First-principles data

formula	system	theory	remark	result
clean Si(001)-2x1	reaction GeH4(g) → GeH3* + H* (dissociative adsorption) at neighbouring atoms of two dimers in one row (bare Si and bare Si), 2.36 nm² supercell	r2SCAN+rVV10	this method missed its lab check on barriers	activation barrier relative to the adsorbed state 0.33 eV; TS energy vs. separated reactants -0.12 eV
hydroxylated α-cristobalite SiO2(101) with 4.9 single silanols per nm²	etch step (*NH)(*O)2SiF + HCl(g) → (*O)2SiClF···*NH2 (HCl adding across the Si-N back bond; NH in place of one of the site's O neighbours), 1.63 nm² supercell	r2SCAN+rVV10	this method missed its lab check on barriers	activation barrier relative to the adsorbed state 0.71 eV; ETS relative to the separated reactants 0.35 eV; activation barrier in the reverse direction 0.08 eV